Calculated properties

BaSr2RhO5 [Immm, no. 71] by r2SCAN shifted to the HSE06 gap → calculated absorption onset relative to the band gap 0.16 eV, direct absorption coefficient at 589 nm 43 per μm
Mg5AuZn4 [P4/mmm, no. 123], 197Au Mössbauer spectroscopy by r2SCAN → quadrupole splitting (QS) at the Au site -0.28 mm/s, EFG Vzz (Au) -2.68 ×10²¹ V/m², quadrupole asymmetry parameter for gold 0.00
LiGa4VO8 [C2/m] by r2SCAN+SOC → magnetic anisotropy constant K 0.0008 MJ/m³, MCA energy 0.0007 meV per magnetic atom
Ru4Al3B2 [P4/mmm, no. 123], conduction-band electrons by r2SCAN+SOC (remark: The undoped crystal's own electrons and holes change the coefficient by 10 μV/K or more up to 10²¹ per cm³ at 300 K, up to 10²¹ at 600 K and up to 10²¹ at 900 K, and the second set's often at heavier doping and lower temperature too. Those values, of which some even have their sign reversed, hang on the overlap, and on giving electrons and holes the same relaxation time. r2SCAN can close a real gap. HSE06 gives these bands no gap) → S (600 K, doping 1e+18 cm⁻³) 4 μV K⁻¹, S (600 K, doping 1e+19 cm⁻³) 4 μV K⁻¹, S (600 K, doping 1e+21 cm⁻³) 6 μV K⁻¹
Li2V2SeS3 [P3m1] by r2SCAN → splitting between the top valence band and the next same-spin band 0.10 eV
La2GaN3 [C2/c, no. 15], holes by HSE06+SOC → peak relaxation-time-normalized power factor at 300 K 12 ×10¹⁰ W/(m K² s), peak relaxation-time-normalized power factor at 600 K 28 ×10¹⁰ W/(m K² s), peak relaxation-time-normalized power factor at 900 K 36 ×10¹⁰ W/(m K² s)
CrRh4 [I4/m, no. 87] by r2SCAN+SOC → m_orb(Cr) for M ∥ c 0.015 Bohr magnetons, m_orb(Rh) for M ∥ c 0.029 Bohr magnetons, orbital magnetic moment of chromium with spins along the a axis 0.018 Bohr magnetons, orbital magnetic moment of rhodium with spins along the a axis 0.032 Bohr magnetons
SrPdGe [I41md] by r2SCAN → visible light transmission (VLT) through a 10 nm film 35 %
V4NiAuC2 [P-6m2, no. 187] by r2SCAN+SOC → magnetic anisotropy constant K -0.11 MJ/m³, MCA energy -0.062 meV per magnetic atom
La2Mg2Ni15 [R-3m] by r2SCAN+SOC → m_orb(La) for M ∥ c -0.009 Bohr magnetons, orbital magnetic moment of lanthanum with spins along the a axis -0.007 Bohr magnetons
CdI2-type silicon disulfide (SiS2) by r2SCAN+rVV10 → vibrational entropy at 50 K 2.4 J/(mol K)
TlDyTe2 [R-3m, no. 166] by HSE06 → intrinsic Seebeck coefficient along the a axis at 600 K 12 μV K⁻¹